Calculated properties

Calculations on Hf2SnS5Se [P3m1] (+1.5% biaxial strain in the (0001) plane) with TASK yield a harmonic mean of the directional hole effective masses of 0.388 m_0.
Calculations on PbAgAsS₄ [#82] with DFT (PBEsol) yield a harmonic mean of the directional hole effective masses of 0.896 m_0.
With PBEsol+D3, we obtain for ZnSiO3 [R32] (-1.5% biaxial strain in the (0001) plane, other dimensions held) (remark: doubtful) a harmonic mean of the directional hole effective masses of 1.261 m_0.
With r²SCAN+D3(BJ), we obtain for beta-TeO₂ [#61] (-4.5% biaxial strain in the (001) plane, other dimensions held) (remark: doubtful) a harmonic mean of the directional hole effective masses of 0.827 m_0.
Calculations on Ta2NbAsO10 [Cm] with SCAN (remark: doubtful) yield a harmonic mean of the directional hole effective masses of 2.091 m_0.
Calculations on InAl₅N₆ [#156] (-1% biaxial strain in the (0001) plane) with DFT (PBEsol) yield a harmonic mean of the directional hole effective masses of 0.767 m_0, a strain-induced change in total energy of 2.940 meV/atom and a ⟨σ∥⟩ (tension positive) of -4.117 GPa.
With BEEF-vdW, we obtain for SrCa₃S₄ [#65] a harmonic mean of the directional hole effective masses of 0.551 m_0.
With DFT-LDA, we obtain for Pb4SnSeTe4 [I4/mmm] a harmonic mean of the directional hole effective masses of 0.103 m_0.
With r2SCAN meta-GGA, we obtain for Sr₃CaO₄ [#65] a harmonic mean of the directional hole effective masses of 0.892 m_0, an arithmetic mean of the Voigt and Reuss shear moduli of 63.83 GPa, a Hill-averaged Young's modulus of 157.4 GPa, a ν (Hill average) of 0.233 and a polycrystalline longitudinal sound velocity of 6.293 km s⁻¹.
With r2SCAN meta-GGA, we obtain for Ac₂O₃ [#164] (-1% biaxial strain in the (0001) plane) (remark: doubtful) a harmonic mean of the directional hole effective masses of 1.231 m_0.
Calculations on SrCF [#12] (-4.5% biaxial strain in the (001) plane) with HSEsol (remark: doubtful) yield a harmonic mean of the directional hole effective masses of 5.074 m_0.
Calculations on CsKTeSe [#156] (+1.2% uniaxial strain along [11-20]) with mTASK yield a harmonic mean of the directional hole effective masses of 2.865 m_0.
With r2SCAN meta-GGA, we obtain for Ga₃Al₂P₄Sb [#44] (+4.5% biaxial strain in the (001) plane, other dimensions held) a harmonic mean of the directional hole effective masses of 0.240 m_0, a strain-induced change in total energy of 45.49 meV/atom and a ⟨σ∥⟩ (tension positive) of 6.777 GPa.
With r2SCAN meta-GGA, we obtain for Pb₂B₂SiO₇ [#113] a harmonic mean of the directional hole effective masses of 1.836 m_0.
Calculations on GaBr₂ [#12] with SOGGA11 yield a harmonic mean of the directional hole effective masses of 1.194 m_0 and a median optical transition energy of 7.300 eV.
With HSE06+D3, we obtain for C₂H₆Zn [#14] (remark: doubtful) a harmonic mean of the directional hole effective masses of 1.936 m_0.